Computed values

When a two-dimensional crystal of monoclinic Pb₅S₂I₆ (C2/m) (2-layer slab) is calculated with rVV10, the harmonic average of the effective mass of holes over crystal directions is 1.070 m₀.